Relaxed structures from a DFT study of the reaction O-Cr(C5H5)* + H2O → O-Cr(OH)* + CpH (co-reactant's ligand exchange; following O-H* + CrCp2 → O-Cr(C5H5)* + CpH; the grafted Cr is bonded to one O and one OH of the surface) on α-cristobalite SiO2(101) with 4.9 single silanols per nm²

They can include metastable forms and reference structures, such as a clean host or a free molecule. Learned potentials proposed many of the starting structures, and made any amorphous part.

A slab (C5CrH22O65Si32, net moment 2 μB), relaxed in r2SCAN+rVV10 with the first 40 atoms held:
125
Lattice="12.8567 0 0 -2.0524 12.6918 0 0 0 25" pbc="T T F"
H 7.08 2.814 6
H 3.353 5.987 6
H -0.375 9.16 6
H 8.755 12.333 6
H 1.73 0.184 6.474
H 10.859 3.357 6.474
H 7.132 6.53 6.474
H 3.405 9.703 6.474
O 5.86 1.102 7.332
O 2.133 4.275 7.332
O 11.262 7.448 7.332
O 7.535 10.621 7.332
Si 6.589 2.542 7.355
Si 2.862 5.715 7.355
Si -0.866 8.888 7.355
Si 8.264 12.061 7.355
Si 2.254 0.294 7.843
O 9.266 0.518 7.774
Si 11.383 3.467 7.843
O 5.539 3.691 7.774
Si 7.656 6.64 7.843
O 1.812 6.864 7.774
Si 3.929 9.813 7.843
O 10.942 10.037 7.774
O 0 2.816 7.898
O 9.129 5.989 7.898
O 5.402 9.162 7.898
O 1.675 12.335 7.898
Si 5.232 0.017 8.345
O 2.383 1.84 8.29
Si 1.505 3.19 8.345
O 11.512 5.013 8.29
Si 10.634 6.363 8.345
O 7.785 8.186 8.29
Si 6.907 9.536 8.345
O 4.058 11.358 8.29
O 7.806 2.577 8.414
O 4.078 5.75 8.414
O 0.351 8.923 8.414
O 9.48 12.096 8.414
Si 9.098 1.717 8.851
O 10.407 2.667 8.867
Si 5.379 4.892 8.855
O 6.681 5.847 8.865
Si 1.651 8.07 8.862
O 2.959 9.016 8.861
Si 10.779 11.239 8.856
O -0.778 12.197 8.863
O 5.288 0.669 9.809
O 1.521 3.791 9.846
O 10.649 6.991 9.831
O 6.948 10.182 9.817
O 8.844 1.141 10.341
O 5.191 4.338 10.364
O 1.464 7.55 10.383
O 10.579 10.688 10.362
Si 4.566 0.397 11.22
O 5.486 8.496 11.206
Si 6.255 9.922 11.241
O 1.716 11.688 11.15
O -0.014 2.209 11.3
Si 0.857 3.577 11.299
O 9.218 5.311 11.259
Si 9.983 6.741 11.273
O 3.559 1.633 11.494
O 5.217 11.117 11.549
O -0.095 4.839 11.624
O 8.954 7.942 11.608
Si 9.321 1.311 11.875
Si 5.641 4.539 11.908
Si 1.909 7.805 11.926
Si 11.051 10.887 11.902
O 10.79 0.669 12.048
O -0.331 10.312 12.145
O 7.119 3.953 12.173
O 3.38 7.186 12.19
O 9.458 2.869 12.283
O 5.719 6.1 12.313
O 2.016 9.356 12.335
O -1.742 12.454 12.319
O 5.722 0.423 12.358
Si 12.304 1.122 12.37
O 2.006 3.517 12.439
Si 8.678 4.279 12.397
O 11.139 6.776 12.403
Si 4.939 7.51 12.38
O 7.405 9.948 12.38
Si 1.209 10.773 12.421
Si 3.364 2.677 12.713
Si 8.725 9.083 12.737
Si 4.959 12.219 12.709
O 8.291 0.511 12.842
O 4.592 3.723 12.835
Si -0.37 5.956 12.764
O 9.997 10.075 12.834
O 0.863 6.993 12.866
O 1.47 11.623 13.74
O 12.451 1.858 13.82
O 5.22 8.256 13.811
H 3.068 0.848 13.944
O 8.934 4.953 13.86
O 3.254 1.803 14.09
H 6.138 8.217 14.121
H 4.853 10.432 14.051
O 4.624 11.375 14.083
H 9.852 4.94 14.166
O -0.711 5.221 14.18
O 8.355 8.374 14.16
H 8.74 7.509 14.338
H -0.277 4.378 14.35
H 12.406 1.306 14.603
H 4.624 1.232 14.978
H 2.849 8.334 15.201
Cr 2.663 11.251 15.26
O 5.271 0.627 15.404
H 0.499 9.604 15.683
C 2.694 9.183 15.847
C 1.452 9.841 16.133
H 5.302 0.884 16.329
H 4.746 9.595 16.611
C 3.688 9.816 16.642
C 1.695 10.911 17.072
C 3.097 10.85 17.386
H 0.954 11.516 17.572
H 3.629 11.526 18.04

A slab (C5CrH22O65Si32, net moment 2 μB), relaxed in r2SCAN+rVV10 with the first 40 atoms held:
125
Lattice="12.8567 0 0 -2.0524 12.6918 0 0 0 25" pbc="T T F"
H 7.08 2.814 6
H 3.353 5.987 6
H -0.375 9.16 6
H 8.755 12.333 6
H 1.73 0.184 6.474
H 10.859 3.357 6.474
H 7.132 6.53 6.474
H 3.405 9.703 6.474
O 5.86 1.102 7.332
O 2.133 4.275 7.332
O 11.262 7.448 7.332
O 7.535 10.621 7.332
Si 6.589 2.542 7.355
Si 2.862 5.715 7.355
Si -0.866 8.888 7.355
Si 8.264 12.061 7.355
Si 2.254 0.294 7.843
O 9.266 0.518 7.774
Si 11.383 3.467 7.843
O 5.539 3.691 7.774
Si 7.656 6.64 7.843
O 1.812 6.864 7.774
Si 3.929 9.813 7.843
O 10.942 10.037 7.774
O 0 2.816 7.898
O 9.129 5.989 7.898
O 5.402 9.162 7.898
O 1.675 12.335 7.898
Si 5.232 0.017 8.345
O 2.383 1.84 8.29
Si 1.505 3.19 8.345
O 11.512 5.013 8.29
Si 10.634 6.363 8.345
O 7.785 8.186 8.29
Si 6.907 9.536 8.345
O 4.058 11.358 8.29
O 7.806 2.577 8.414
O 4.078 5.75 8.414
O 0.351 8.923 8.414
O 9.48 12.096 8.414
Si 9.106 1.72 8.851
O 10.407 2.677 8.864
Si 5.377 4.89 8.852
O 6.678 5.849 8.865
Si 1.651 8.068 8.854
O 2.957 9.017 8.864
Si 10.781 11.237 8.856
O -0.777 12.196 8.862
O 5.256 0.662 9.817
O 1.526 3.839 9.82
O 10.65 7.006 9.824
O 6.901 10.176 9.829
O 5.187 4.299 10.345
O 8.928 1.145 10.352
O 1.462 7.514 10.363
O 10.589 10.666 10.355
Si 4.558 0.402 11.245
O 0.058 2.183 11.23
O 9.154 5.378 11.24
O 1.754 11.666 11.214
Si 0.85 3.596 11.258
Si 9.966 6.779 11.262
O 5.462 8.54 11.293
Si 6.244 9.961 11.282
O 3.537 1.618 11.552
O -0.168 4.807 11.586
O 8.966 8.004 11.591
O 5.232 11.172 11.631
Si 9.405 1.387 11.881
Si 5.642 4.504 11.885
Si 1.904 7.726 11.905
Si 11.084 10.881 11.888
O -0.307 10.279 12.132
O 10.865 0.774 12.163
O 9.514 2.956 12.233
O 7.121 3.918 12.152
O 5.746 6.078 12.238
O 3.38 7.12 12.179
O 2.012 9.27 12.35
O -1.674 12.452 12.25
O 5.73 0.472 12.365
Si 12.42 1.142 12.378
O 2.007 3.608 12.389
Si 8.664 4.321 12.375
O 11.122 6.779 12.395
Si 4.937 7.46 12.385
O 7.42 9.995 12.393
Si 1.232 10.714 12.449
Si 3.316 2.714 12.726
Si -0.411 5.916 12.742
Si 8.741 9.125 12.739
Si 5.004 12.34 12.73
O 8.344 0.615 12.836
O 4.592 3.71 12.826
O 0.857 6.916 12.841
O 10.018 10.107 12.839
O -0.187 1.827 13.836
O 8.899 4.988 13.843
O 1.531 11.432 13.82
O 5.187 8.08 13.882
O 2.963 1.953 14.118
H 3.324 1.061 14.243
H 0.728 1.783 14.154
H 9.808 4.952 14.171
O -0.764 5.181 14.152
H 6.114 8.139 14.16
O 8.356 8.403 14.151
O 4.692 11.677 14.203
H -0.378 4.313 14.313
H 8.78 7.563 14.357
H 2.399 9.136 14.442
H 3.893 9.073 14.754
H 5.443 11.462 14.761
O 3.049 9.417 15.1
Cr 2.696 11.481 15.396
H 4.959 1.63 16.063
H 2.593 0.301 16.292
C 4.812 0.641 16.468
C 1.51 12.633 16.603
H 6.87 0.048 17.097
C 3.76 12.516 17.073
C 1.768 11.368 17.251
H 1.038 10.632 17.547
C 3.169 11.337 17.551
H 3.698 10.504 17.991

A slab (C5CrH22O65Si32, net moment 2 μB), relaxed in r2SCAN+rVV10 with the first 40 atoms held:
125
Lattice="12.8567 0 0 -2.0524 12.6918 0 0 0 25" pbc="T T F"
H 7.08 2.814 6
H 3.353 5.987 6
H -0.375 9.16 6
H 8.755 12.333 6
H 1.73 0.184 6.474
H 10.859 3.357 6.474
H 7.132 6.53 6.474
H 3.405 9.703 6.474
O 5.86 1.102 7.332
O 2.133 4.275 7.332
O 11.262 7.448 7.332
O 7.535 10.621 7.332
Si 6.589 2.542 7.355
Si 2.862 5.715 7.355
Si -0.866 8.888 7.355
Si 8.264 12.061 7.355
Si 2.254 0.294 7.843
O 9.266 0.518 7.774
Si 11.383 3.467 7.843
O 5.539 3.691 7.774
Si 7.656 6.64 7.843
O 1.812 6.864 7.774
Si 3.929 9.813 7.843
O 10.942 10.037 7.774
O 0 2.816 7.898
O 9.129 5.989 7.898
O 5.402 9.162 7.898
O 1.675 12.335 7.898
Si 5.232 0.017 8.345
O 2.383 1.84 8.29
Si 1.505 3.19 8.345
O 11.512 5.013 8.29
Si 10.634 6.363 8.345
O 7.785 8.186 8.29
Si 6.907 9.536 8.345
O 4.058 11.358 8.29
O 7.806 2.577 8.414
O 4.078 5.75 8.414
O 0.351 8.923 8.414
O 9.48 12.096 8.414
Si 9.101 1.717 8.855
O 10.406 2.671 8.865
Si 5.377 4.891 8.856
O 6.681 5.846 8.865
Si 1.651 8.07 8.863
O 2.959 9.015 8.861
Si 10.779 11.239 8.854
O -0.777 12.196 8.863
O 5.297 0.671 9.807
O 1.52 3.803 9.841
O 10.644 6.991 9.83
O 6.935 10.178 9.821
O 8.878 1.147 10.352
O 5.177 4.334 10.363
O 1.463 7.559 10.387
O 10.572 10.681 10.356
O 1.725 11.676 11.132
Si 4.564 0.392 11.208
O 5.479 8.496 11.225
Si 6.247 9.925 11.248
O -0.027 2.199 11.252
Si 0.834 3.572 11.28
O 9.176 5.336 11.259
Si 9.965 6.753 11.269
O 3.542 1.62 11.467
O -0.118 4.831 11.616
O 8.952 7.968 11.599
O 5.21 11.123 11.561
Si 9.324 1.34 11.897
Si 5.61 4.527 11.912
Si 1.893 7.808 11.936
Si 11.047 10.895 11.892
O 10.795 0.728 12.136
O -0.337 10.313 12.135
O 7.09 3.951 12.182
O 3.364 7.195 12.209
O 9.44 2.903 12.288
O 5.684 6.087 12.323
O -1.725 12.466 12.278
O 5.709 0.432 12.355
Si 12.331 1.137 12.378
O 1.976 3.498 12.432
Si 8.645 4.303 12.4
O 11.121 6.774 12.4
Si 4.926 7.509 12.396
O 1.999 9.358 12.357
O 7.398 9.962 12.384
Si 1.2 10.778 12.408
Si 3.331 2.65 12.692
Si 8.723 9.101 12.738
Si 4.953 12.237 12.71
O 8.278 0.534 12.84
O 4.561 3.693 12.83
Si -0.391 5.948 12.759
O 9.991 10.096 12.833
O 0.842 6.986 12.861
O 1.452 11.66 13.713
O 12.526 1.826 13.847
O 5.216 8.246 13.829
H 3.114 0.764 13.873
O 8.893 4.988 13.86
O 3.151 1.742 14.046
H 6.137 8.212 14.13
H 4.856 10.471 14.081
O 4.609 11.41 14.094
H 9.806 4.962 14.18
O -0.729 5.209 14.172
O 8.357 8.38 14.155
H 0.508 1.647 14.284
H -0.372 4.324 14.303
H 8.738 7.512 14.324
H 4.537 1.255 15.031
H 2.871 8.362 15.179
Cr 2.632 11.271 15.248
O 5.209 0.655 15.416
H 0.483 9.588 15.601
C 2.681 9.204 15.826
C 1.419 9.839 16.077
H 5.29 0.9 16.342
H 4.701 9.645 16.657
C 3.64 9.849 16.654
C 1.616 10.907 17.029
C 3.008 10.867 17.386
H 0.851 11.5 17.505
H 3.509 11.549 18.059

A slab (C5CrH22O65Si32, net moment 4 μB), relaxed in r2SCAN+rVV10 with the first 40 atoms held:
125
Lattice="12.8567 0 0 -2.0524 12.6918 0 0 0 25" pbc="T T F"
H 7.08 2.814 6
H 3.353 5.987 6
H -0.375 9.16 6
H 8.755 12.333 6
H 1.73 0.184 6.474
H 10.859 3.357 6.474
H 7.132 6.53 6.474
H 3.405 9.703 6.474
O 5.86 1.102 7.332
O 2.133 4.275 7.332
O 11.262 7.448 7.332
O 7.535 10.621 7.332
Si 6.589 2.542 7.355
Si 2.862 5.715 7.355
Si -0.866 8.888 7.355
Si 8.264 12.061 7.355
Si 2.254 0.294 7.843
O 9.266 0.518 7.774
Si 11.383 3.467 7.843
O 5.539 3.691 7.774
Si 7.656 6.64 7.843
O 1.812 6.864 7.774
Si 3.929 9.813 7.843
O 10.942 10.037 7.774
O 0 2.816 7.898
O 9.129 5.989 7.898
O 5.402 9.162 7.898
O 1.675 12.335 7.898
Si 5.232 0.017 8.345
O 2.383 1.84 8.29
Si 1.505 3.19 8.345
O 11.512 5.013 8.29
Si 10.634 6.363 8.345
O 7.785 8.186 8.29
Si 6.907 9.536 8.345
O 4.058 11.358 8.29
O 7.806 2.577 8.414
O 4.078 5.75 8.414
O 0.351 8.923 8.414
O 9.48 12.096 8.414
Si 9.102 1.72 8.844
O 10.409 2.67 8.866
Si 5.378 4.892 8.858
O 6.681 5.847 8.864
Si 1.651 8.07 8.862
O 2.959 9.015 8.862
Si 10.773 11.237 8.851
O -0.777 12.188 8.866
O 5.315 0.644 9.822
O 10.67 7.001 9.825
O 6.928 10.171 9.828
O 1.536 3.781 9.851
O 8.87 1.144 10.333
O 10.503 10.674 10.339
O 5.194 4.335 10.366
O 1.461 7.554 10.384
Si 4.609 0.349 11.238
O 9.25 5.287 11.215
O 5.53 8.453 11.241
O 1.77 11.635 11.15
O 0.067 2.146 11.303
Si 0.911 3.531 11.316
Si 10.011 6.716 11.262
Si 6.287 9.884 11.273
O 3.595 1.575 11.519
O 8.968 7.896 11.616
O 5.243 11.06 11.645
O -0.065 4.769 11.666
Si 9.384 1.325 11.851
Si 5.668 4.505 11.907
Si 1.919 7.778 11.928
O -0.337 10.2 11.945
Si 11.044 10.821 11.857
O 10.841 0.66 12.017
O 7.158 3.928 12.13
O 3.392 7.158 12.16
O 9.527 2.879 12.266
O 5.73 6.059 12.345
O -1.709 12.374 12.311
O 5.752 0.357 12.393
Si 12.365 1.061 12.365
O 2.069 3.477 12.447
Si 8.712 4.27 12.364
O 11.168 6.733 12.39
Si 4.948 7.47 12.4
O 2.011 9.323 12.38
O 7.455 9.915 12.389
Si 1.152 10.712 12.357
Si 3.416 2.621 12.742
Si 5.042 12.225 12.745
O 8.339 0.556 12.815
O 4.652 3.661 12.843
Si -0.349 5.912 12.775
Si 8.757 9.029 12.755
O 10.042 10.006 12.84
O 0.886 6.948 12.865
O 1.195 11.573 13.692
O 12.518 1.771 13.826
O 8.948 4.968 13.82
O 5.167 8.203 13.845
H 3.077 0.801 13.918
O 3.312 1.736 14.111
H 9.855 4.934 14.154
O -0.708 5.222 14.207
H 6.074 8.191 14.184
O 8.401 8.316 14.177
O 4.869 11.562 14.234
H 8.723 7.418 14.309
H 4.799 10.598 14.266
H -0.24 4.412 14.435
H 12.569 1.2 14.595
H -0.021 8.651 14.876
H 4.556 0.782 15.266
H 2.602 8.199 15.268
H 3.667 12.432 15.27
Cr 1.6 11.052 15.523
O 4.901 0.003 15.74
C 0.572 9.04 15.692
C 1.958 8.791 15.901
C 0.092 9.847 16.76
H -0.927 10.178 16.895
C 2.347 9.506 17.052
H 3.342 9.548 17.47
C 1.195 10.163 17.584
H 1.173 10.775 18.473

A slab (C5CrH20O64Si32, net moment 4 μB), relaxed in r2SCAN+rVV10 with the first 40 atoms held:
122
Lattice="12.8567 0 0 -2.0524 12.6918 0 0 0 25" pbc="T T F"
H 7.08 2.814 6
H 3.353 5.987 6
H -0.375 9.16 6
H 8.755 12.333 6
H 1.73 0.184 6.474
H 10.859 3.357 6.474
H 7.132 6.53 6.474
H 3.405 9.703 6.474
O 5.86 1.102 7.332
O 2.133 4.275 7.332
O 11.262 7.448 7.332
O 7.535 10.621 7.332
Si 6.589 2.542 7.355
Si 2.862 5.715 7.355
Si -0.866 8.888 7.355
Si 8.264 12.061 7.355
Si 2.254 0.294 7.843
O 9.266 0.518 7.774
Si 11.383 3.467 7.843
O 5.539 3.691 7.774
Si 7.656 6.64 7.843
O 1.812 6.864 7.774
Si 3.929 9.813 7.843
O 10.942 10.037 7.774
O 0 2.816 7.898
O 9.129 5.989 7.898
O 5.402 9.162 7.898
O 1.675 12.335 7.898
Si 5.232 0.017 8.345
O 2.383 1.84 8.29
Si 1.505 3.19 8.345
O 11.512 5.013 8.29
Si 10.634 6.363 8.345
O 7.785 8.186 8.29
Si 6.907 9.536 8.345
O 4.058 11.358 8.29
O 7.806 2.577 8.414
O 4.078 5.75 8.414
O 0.351 8.923 8.414
O 9.48 12.096 8.414
Si 9.106 1.72 8.85
O 10.407 2.676 8.864
Si 5.376 4.89 8.856
O 6.679 5.847 8.864
Si 1.651 8.068 8.86
O 2.957 9.018 8.861
Si 10.779 11.238 8.853
O -0.777 12.195 8.863
O 5.278 0.674 9.811
O 1.52 3.824 9.83
O 10.644 7.003 9.825
O 6.914 10.168 9.831
O 10.57 10.664 10.347
O 8.92 1.146 10.352
O 5.182 4.308 10.351
O 1.468 7.529 10.374
O 1.709 11.69 11.136
Si 4.536 0.411 11.214
O 9.146 5.374 11.243
O 0.011 2.21 11.254
Si 0.842 3.603 11.273
Si 9.956 6.778 11.261
O 5.454 8.522 11.277
Si 6.24 9.935 11.272
O 3.528 1.635 11.507
O -0.14 4.844 11.599
O 8.952 8.003 11.585
O 5.224 11.154 11.597
Si 9.378 1.383 11.887
Si 5.619 4.511 11.899
Si 1.904 7.778 11.92
Si 11.057 10.889 11.878
O -0.333 10.286 12.117
O 10.835 0.77 12.182
O 9.482 2.95 12.248
O 7.101 3.931 12.167
O 3.365 7.154 12.208
O -1.697 12.462 12.23
O 5.71 6.079 12.269
O 2.022 9.337 12.304
O 5.694 0.448 12.359
Si 12.39 1.146 12.388
O 1.991 3.578 12.414
Si 8.646 4.325 12.382
O 11.107 6.788 12.397
Si 4.925 7.48 12.413
O 7.397 9.981 12.406
Si 1.204 10.746 12.386
Si 3.31 2.685 12.723
Si -0.405 5.957 12.747
Si 8.729 9.119 12.74
Si 4.976 12.318 12.684
O 8.303 0.6 12.823
O 4.573 3.698 12.83
O 9.995 10.117 12.833
O 0.836 6.986 12.851
O 1.491 11.552 13.727
O 8.894 5 13.845
O -0.212 1.801 13.858
O 5.21 8.132 13.88
H 3.226 0.896 14.06
O 3.009 1.848 14.083
H 0.699 1.746 14.178
H 9.805 4.964 14.168
O -0.753 5.226 14.162
H 6.132 8.099 14.171
O 8.378 8.388 14.156
O 4.654 11.595 14.15
H -0.335 4.378 14.345
H 8.778 7.528 14.326
H 5.31 10.948 14.439
Cr 2.801 11.022 15.08
H 2.803 8.042 15.642
H 0.526 9.414 16.055
C 2.705 8.975 16.176
C 1.512 9.704 16.387
H 4.811 9.466 16.702
C 3.766 9.742 16.714
C 1.824 10.885 17.128
C 3.219 10.907 17.33
H 1.117 11.632 17.457
H 3.778 11.671 17.85

A slab (C5CrH20O64Si32, net moment 4 μB), relaxed in r2SCAN+rVV10 with the first 40 atoms held:
122
Lattice="12.8567 0 0 -2.0524 12.6918 0 0 0 25" pbc="T T F"
H 7.08 2.814 6
H 3.353 5.987 6
H -0.375 9.16 6
H 8.755 12.333 6
H 1.73 0.184 6.474
H 10.859 3.357 6.474
H 7.132 6.53 6.474
H 3.405 9.703 6.474
O 5.86 1.102 7.332
O 2.133 4.275 7.332
O 11.262 7.448 7.332
O 7.535 10.621 7.332
Si 6.589 2.542 7.355
Si 2.862 5.715 7.355
Si -0.866 8.888 7.355
Si 8.264 12.061 7.355
Si 2.254 0.294 7.843
O 9.266 0.518 7.774
Si 11.383 3.467 7.843
O 5.539 3.691 7.774
Si 7.656 6.64 7.843
O 1.812 6.864 7.774
Si 3.929 9.813 7.843
O 10.942 10.037 7.774
O 0 2.816 7.898
O 9.129 5.989 7.898
O 5.402 9.162 7.898
O 1.675 12.335 7.898
Si 5.232 0.017 8.345
O 2.383 1.84 8.29
Si 1.505 3.19 8.345
O 11.512 5.013 8.29
Si 10.634 6.363 8.345
O 7.785 8.186 8.29
Si 6.907 9.536 8.345
O 4.058 11.358 8.29
O 7.806 2.577 8.414
O 4.078 5.75 8.414
O 0.351 8.923 8.414
O 9.48 12.096 8.414
Si 9.105 1.72 8.852
O 10.407 2.674 8.865
Si 5.375 4.892 8.858
O 6.68 5.845 8.865
Si 1.646 8.067 8.853
O 2.958 9.01 8.865
Si 10.781 11.239 8.852
O -0.776 12.197 8.861
O 5.288 0.663 9.817
O 1.54 3.825 9.827
O 10.641 6.997 9.828
O 6.94 10.142 9.842
O 10.59 10.669 10.347
O 8.917 1.151 10.356
O 5.169 4.341 10.366
O 1.4 7.514 10.35
O 1.774 11.629 11.142
Si 4.577 0.362 11.228
O 0.044 2.173 11.216
Si 0.865 3.57 11.265
O 9.185 5.338 11.251
Si 9.98 6.753 11.275
O 5.517 8.464 11.288
Si 6.301 9.882 11.295
O 3.552 1.567 11.544
O -0.132 4.79 11.606
O 8.972 7.964 11.631
O 5.268 11.091 11.614
Si 9.392 1.361 11.89
Si 5.618 4.502 11.915
Si 1.89 7.713 11.879
Si 11.094 10.886 11.874
O 3.355 7.048 12.042
O 10.86 0.754 12.148
O 7.105 3.92 12.135
O -0.296 10.271 12.098
O -1.654 12.457 12.242
O 9.478 2.921 12.287
O 2.046 9.259 12.304
O 5.741 0.393 12.367
Si 12.412 1.131 12.364
O 2.013 3.532 12.406
Si 8.648 4.305 12.386
O 5.692 6.053 12.372
O 11.146 6.751 12.393
Si 4.879 7.448 12.375
O 7.443 9.917 12.437
Si 1.25 10.685 12.382
Si 3.329 2.643 12.734
Si 5.02 12.259 12.693
O 8.342 0.548 12.829
O 4.59 3.655 12.837
Si -0.387 5.901 12.758
Si 8.802 9.089 12.792
O 10.034 10.13 12.828
O 0.868 6.919 12.855
O 1.553 11.465 13.735
O -0.211 1.824 13.824
O 5.027 8.235 13.798
O 8.829 4.994 13.851
H 3.245 0.885 14.102
O 3.022 1.832 14.111
H 0.691 1.756 14.168
H 9.733 5.05 14.187
O -0.715 5.165 14.172
O 4.71 11.517 14.158
H -0.415 4.254 14.275
H 8.408 7.491 14.299
O 8.691 8.41 14.254
H 5.354 10.832 14.384
H 4.453 7.975 14.523
Cr 2.864 10.913 15.067
H 2.646 7.914 15.779
H 0.508 9.469 16.13
C 2.656 8.894 16.237
C 1.515 9.709 16.436
H 4.803 9.264 16.735
C 3.775 9.603 16.736
C 1.916 10.883 17.139
C 3.312 10.822 17.317
H 1.264 11.684 17.454
H 3.929 11.564 17.801

A slab (C5CrH20O64Si32, net moment 4 μB), relaxed in r2SCAN+rVV10 with the first 40 atoms held:
122
Lattice="12.8567 0 0 -2.0524 12.6918 0 0 0 25" pbc="T T F"
H 7.08 2.814 6
H 3.353 5.987 6
H -0.375 9.16 6
H 8.755 12.333 6
H 1.73 0.184 6.474
H 10.859 3.357 6.474
H 7.132 6.53 6.474
H 3.405 9.703 6.474
O 5.86 1.102 7.332
O 2.133 4.275 7.332
O 11.262 7.448 7.332
O 7.535 10.621 7.332
Si 6.589 2.542 7.355
Si 2.862 5.715 7.355
Si -0.866 8.888 7.355
Si 8.264 12.061 7.355
Si 2.254 0.294 7.843
O 9.266 0.518 7.774
Si 11.383 3.467 7.843
O 5.539 3.691 7.774
Si 7.656 6.64 7.843
O 1.812 6.864 7.774
Si 3.929 9.813 7.843
O 10.942 10.037 7.774
O 0 2.816 7.898
O 9.129 5.989 7.898
O 5.402 9.162 7.898
O 1.675 12.335 7.898
Si 5.232 0.017 8.345
O 2.383 1.84 8.29
Si 1.505 3.19 8.345
O 11.512 5.013 8.29
Si 10.634 6.363 8.345
O 7.785 8.186 8.29
Si 6.907 9.536 8.345
O 4.058 11.358 8.29
O 7.806 2.577 8.414
O 4.078 5.75 8.414
O 0.351 8.923 8.414
O 9.48 12.096 8.414
Si 9.105 1.72 8.851
O 10.407 2.676 8.865
Si 5.376 4.89 8.855
O 6.678 5.847 8.864
Si 1.652 8.068 8.86
O 2.957 9.018 8.861
Si 10.779 11.238 8.853
O -0.777 12.195 8.863
O 5.279 0.676 9.81
O 1.519 3.824 9.83
O 10.645 7.001 9.826
O 6.912 10.17 9.831
O 5.18 4.304 10.349
O 10.569 10.663 10.346
O 8.92 1.146 10.353
O 1.47 7.532 10.375
O 1.715 11.685 11.131
Si 4.537 0.408 11.212
O 9.148 5.37 11.244
O 0.011 2.208 11.254
Si 0.842 3.601 11.273
Si 9.957 6.775 11.262
O 5.46 8.518 11.275
Si 6.242 9.933 11.273
O 3.526 1.629 11.506
O -0.139 4.842 11.601
O 8.954 7.999 11.586
O 5.223 11.148 11.605
Si 9.379 1.379 11.888
Si 5.619 4.505 11.896
Si 1.907 7.779 11.922
Si 11.059 10.887 11.876
O -0.33 10.285 12.11
O 10.836 0.767 12.183
O 7.102 3.925 12.162
O 3.369 7.154 12.208
O -1.695 12.46 12.23
O 9.482 2.946 12.252
O 5.712 6.073 12.264
O 2.025 9.337 12.31
O 5.695 0.447 12.357
Si 12.391 1.144 12.387
O 1.992 3.576 12.413
Si 8.645 4.321 12.381
O 11.108 6.784 12.399
Si 4.931 7.475 12.411
O 7.402 9.98 12.403
Si 1.207 10.746 12.383
Si 3.31 2.681 12.722
Si -0.402 5.956 12.748
Si 8.732 9.117 12.739
Si 4.975 12.317 12.687
O 8.304 0.595 12.824
O 4.574 3.692 12.829
O 10 10.113 12.833
O 0.838 6.987 12.851
O 1.486 11.561 13.719
O 8.886 4.997 13.846
O -0.21 1.798 13.858
O 5.223 8.124 13.878
H 3.219 0.891 14.054
O 3.007 1.844 14.082
H 0.703 1.745 14.176
H 9.795 4.957 14.174
O -0.745 5.227 14.166
H 6.149 8.104 14.159
O 8.378 8.389 14.156
O 4.644 11.604 14.157
H -0.326 4.379 14.347
H 8.779 7.531 14.329
H 5.31 10.979 14.47
Cr 2.783 11.069 15.098
H 1.109 8.706 15.799
H 3.757 8.372 16.064
C 1.793 9.388 16.283
C 3.18 9.209 16.429
C 1.445 10.65 16.862
H 0.451 11.07 16.902
C 3.7 10.371 17.07
H 4.735 10.54 17.331
C 2.618 11.236 17.387
H 2.688 12.185 17.896

A slab (CrH16O65Si32, net moment 4 μB), relaxed in r2SCAN+rVV10 with the first 40 atoms held:
114
Lattice="12.8567 0 0 -2.0524 12.6918 0 0 0 25" pbc="T T F"
H 7.08 2.814 6
H 3.353 5.987 6
H -0.375 9.16 6
H 8.755 12.333 6
H 1.73 0.184 6.474
H 10.859 3.357 6.474
H 7.132 6.53 6.474
H 3.405 9.703 6.474
O 5.86 1.102 7.332
O 2.133 4.275 7.332
O 11.262 7.448 7.332
O 7.535 10.621 7.332
Si 6.589 2.542 7.355
Si 2.862 5.715 7.355
Si -0.866 8.888 7.355
Si 8.264 12.061 7.355
Si 2.254 0.294 7.843
O 9.266 0.518 7.774
Si 11.383 3.467 7.843
O 5.539 3.691 7.774
Si 7.656 6.64 7.843
O 1.812 6.864 7.774
Si 3.929 9.813 7.843
O 10.942 10.037 7.774
O 0 2.816 7.898
O 9.129 5.989 7.898
O 5.402 9.162 7.898
O 1.675 12.335 7.898
Si 5.232 0.017 8.345
O 2.383 1.84 8.29
Si 1.505 3.19 8.345
O 11.512 5.013 8.29
Si 10.634 6.363 8.345
O 7.785 8.186 8.29
Si 6.907 9.536 8.345
O 4.058 11.358 8.29
O 7.806 2.577 8.414
O 4.078 5.75 8.414
O 0.351 8.923 8.414
O 9.48 12.096 8.414
Si 9.105 1.719 8.852
O 10.406 2.676 8.865
Si 5.376 4.891 8.857
O 6.679 5.847 8.864
Si 1.65 8.068 8.859
O 2.957 9.018 8.862
Si 10.781 11.236 8.854
O -0.777 12.196 8.863
O 5.282 0.702 9.785
O 1.534 3.809 9.839
O 10.652 6.999 9.826
O 6.87 10.191 9.829
O 10.591 10.649 10.346
O 8.924 1.138 10.355
O 5.19 4.323 10.362
O 1.458 7.53 10.37
Si 4.528 0.47 11.177
O 1.743 11.73 11.194
O 0.016 2.216 11.274
Si 0.873 3.593 11.293
O 9.159 5.374 11.254
Si 9.974 6.776 11.266
O 5.484 8.515 11.286
Si 6.247 9.94 11.294
O 3.538 1.705 11.448
O -0.098 4.847 11.61
O 8.974 8 11.594
O 5.206 11.117 11.722
Si 9.394 1.376 11.888
Si 5.632 4.523 11.906
Si 1.912 7.787 11.91
Si 11.093 10.88 11.874
O -0.293 10.29 12.117
O 10.849 0.765 12.186
O 9.494 2.945 12.239
O 7.114 3.941 12.189
O 3.372 7.14 12.167
O -1.677 12.456 12.206
O 5.738 0.554 12.278
O 5.716 6.084 12.304
O 2.057 9.344 12.283
Si 12.409 1.133 12.393
Si 8.666 4.321 12.387
O 11.125 6.774 12.401
Si 4.92 7.485 12.415
O 7.44 9.993 12.382
Si 1.24 10.75 12.427
O 2.005 3.553 12.454
Si 8.758 9.126 12.74
Si 4.968 12.359 12.719
O 8.317 0.608 12.839
Si 3.327 2.653 12.767
Si -0.377 5.96 12.752
O 10.036 10.107 12.834
O 4.618 3.684 12.862
O 0.85 7.004 12.854
O 1.512 11.477 13.806
O -0.178 1.753 13.875
O 8.918 4.968 13.864
O 5.142 8.163 13.881
O 3.218 1.766 14.078
H 0.723 1.629 14.205
H 9.84 4.966 14.158
O -0.722 5.226 14.169
H 6.059 8.209 14.184
O 8.392 8.41 14.159
O 4.448 11.849 14.215
H 8.807 7.564 14.349
H 4.402 10.893 14.349
Cr 4.519 0.333 14.409
H -0.278 4.392 14.354
H 5.547 2.712 14.451
O 5.863 1.891 14.869
H 6.245 2.118 15.721
